First-principles data

C40 TaSi2, Si 2p core-level photoemission, reference: silicon, in space group 227 by r2SCAN meta-GGA → binding energy from the Fermi level 99.24 eV, binding energy shift 0.45 eV, initial state part of the shift 0.75 eV, screening part of the shift -0.30 eV
GaNb3(PO4)6 (R3) by r2SCAN meta-GGA → rms displacement along one axis at 0 K (Ga) 0.038 Å, rms displacement along one axis at 0 K (Nb) 0.032 Å, rms displacement along one axis at 0 K (P) 0.040 Å, rms displacement along one axis at 0 K (O) 0.062 Å